{"formula": "amorphous ZrF4", "case": "reaction Zr(hfac)2* + F* + Hhfac(g) → Zr(hfac)3* + HF(g) at a top Zr atom (originally bonded to 6 F), 1.39 nm² cell", "xc": "ωB97M-V//r²SCAN+rVV10", "remark": "not checked against measurements; a state may be metastable; crowded by its periodic images; one site of one small amorphous model", "reaction energy of ligand uptake [eV]": 0.45}
{"formula": "(10-14) surface of MnCl2", "case": "reaction Mn(CH3CN)* + CH3CN(g) → Mn(CH3CN)2* at a top Mn atom (originally bonded to 5 Cl), lateral cell area of 1.58 nm²", "xc": "ωB97M-V//r²SCAN+rVV10", "remark": "not checked against measurements; a state may be metastable", "reaction energy of ligand uptake [eV]": -0.59}
{"formula": "(10-10) surface of LaCl3", "case": "reaction La(NMe2)2* + Cl* + HNMe2(g) → La(NMe2)3* + HCl(g) at a top La atom (originally bonded to 8 Cl), lateral cell area of 1.96 nm²", "xc": "RPBE//r²SCAN+rVV10", "remark": "not checked against measurements; a state may be metastable", "reaction energy of ligand uptake [eV]": 1.93}
{"formula": "(110) surface of CuCl", "case": "reaction Cu(THF)* + THF(g) → Cu(THF)2* at a top Cu atom (originally bonded to 3 Cl), lateral cell area of 1.60 nm²", "xc": "ωB97M-V//r²SCAN+rVV10", "remark": "not checked against measurements; a state may be metastable; the whole slab distorted, so it may not be the real surface", "reaction energy of ligand uptake [eV]": -0.39}
{"formula": "(-111) surface of HfF4", "case": "reaction Hf* + F* + Hacac(g) → Hf(acac)* + HF(g) at a top Hf atom (originally bonded to 6 F), lateral cell area of 1.78 nm²", "xc": "ωB97M-V//r²SCAN+rVV10", "remark": "not checked against measurements", "reaction energy of ligand uptake [eV]": -0.95}
{"formula": "(10-14) CoCl2 with one additional CoCl2 unit", "case": "reaction Co* + Cl* + CH3OH(g) → Co(OCH3)* + HCl(g) at the added Co atom (originally bonded to 4 Cl), lateral cell area of 1.49 nm²", "xc": "RPBE//r²SCAN+rVV10", "remark": "not checked against measurements; its electronic state is in doubt", "reaction energy of ligand uptake [eV]": 0.59}
{"formula": "(110) surface of MgF2", "case": "reaction Mg* + F* + C2H6(g) → Mg(C2H5)* + HF(g) at a top Mg atom (originally bonded to 5 F), lateral cell area of 1.58 nm²", "xc": "r²SCAN+rVV10", "remark": "not checked against measurements", "reaction energy of ligand uptake [eV]": 3.63}
{"formula": "TiO2 (rutile, P4₂/mnm, clean (110) surface)", "case": "reaction Ti(tfac)3* + Htfac(g) → Ti(tfac)4* + H* (on O) (tfac = trifluoroacetylacetonate) at a top Ti atom (originally bonded to 5 O), lateral cell area of 1.15 nm²", "xc": "rev-vdW-DF2//r²SCAN+rVV10", "remark": "not checked against measurements; a state may be metastable; crowded by its periodic images; sensitive to the slab's thickness", "reaction energy of ligand uptake [eV]": -0.69}
{"formula": "W(110) with a single adatom", "case": "reaction W(CO)3* + CO(g) → W(CO)4* at the added W atom (originally bonded to 4 W), lateral cell area of 1.77 nm²", "xc": "r²SCAN+rVV10", "remark": "not checked against measurements; a state may be metastable", "reaction energy of ligand uptake [eV]": -1.72}
{"formula": "α-AlF3(11-20)", "case": "reaction Al(C2H5)2* + F* + C2H6(g) → Al(C2H5)3* + HF(g) at a top Al atom (originally bonded to 5 F), 1.39 nm² cell", "xc": "rev-vdW-DF2//r²SCAN+rVV10", "remark": "not checked against measurements; a state may be metastable", "reaction energy of ligand uptake [eV]": 2.58}
{"formula": "fluorinated α-Al2O3(0001) with 10.2×10¹⁴ F/cm²", "case": "reaction Al(CH3COO)* + F* + CH3COOH(g) → Al(CH3COO)2* + HF(g) at a top Al atom (originally bonded to 3 F and 3 O), rebuilt surface structure, A_cell = 1.37 nm²", "xc": "RPBE//r²SCAN+rVV10", "remark": "not checked against measurements; the surface has many rebuilt forms, and lower ones may exist", "reaction energy of ligand uptake [eV]": 0.11}
{"formula": "fluorinated β-Ga2O3(010) with 11.6×10¹⁴ F/cm²", "case": "reaction Ga(CF3COO)* + F* + CF3COOH(g) → Ga(CF3COO)2* + HF(g) at a top Ga atom (originally bonded to 3 F and 2 O), lateral cell area of 1.37 nm²", "xc": "rev-vdW-DF2//r²SCAN+rVV10", "remark": "not checked against measurements; the surface is metastable, as it has a lower form", "reaction energy of ligand uptake [eV]": -0.25}
{"formula": "SnO2 (rutile, P4₂/mnm, clean (110) surface)", "case": "reaction Sn* + Hdmae(g) → Sn(dmae)* + H* (on O) (dmae = 2-dimethylaminoethoxide) at a top Sn atom (originally bonded to 5 O), lateral cell area of 1.29 nm²", "xc": "RPBE//r²SCAN+rVV10", "remark": "not checked against measurements; a state may be metastable; sensitive to the slab's thickness", "reaction energy of ligand uptake [eV]": -1.05}
{"formula": "(110) ZnF2 with one additional ZnF2 unit", "case": "reaction Zn(OCH3)* + F* + CH3OH(g) → Zn(OCH3)2* + HF(g) at the added Zn atom (originally bonded to 5 F), lateral cell area of 1.65 nm²", "xc": "r²SCAN+rVV10", "remark": "not checked against measurements", "reaction energy of ligand uptake [eV]": 0.16}
{"formula": "fluorinated monoclinic HfO2(-111), with 18.3 F per nm²", "case": "reaction Hf(dmae)* + F* + Hdmae(g) → Hf(dmae)2* + HF(g) (dmae = 2-dimethylaminoethoxide) at a top Hf atom (originally bonded to 6 F; already out on the surface, 6.3 Å from its lattice site), in a rebuilt form of the surface, 1.31 nm² cell", "xc": "RPBE//r²SCAN+rVV10", "remark": "not checked against measurements; includes a rearrangement of the surface; the last uptake includes an O atom's return to its site; the surface has many rebuilt forms, and lower ones may exist; the surface is metastable, as it has a lower form", "reaction energy of ligand uptake [eV]": -0.15}
{"formula": "(110)-oriented α-PdCl2", "case": "reaction Pd* + Cl* + H2(g) → PdH* + HCl(g) at a top Pd atom (originally bonded to 4 Cl), lateral cell area of 1.55 nm²", "xc": "r²SCAN+rVV10", "remark": "not checked against measurements", "reaction energy of ligand uptake [eV]": 0.94}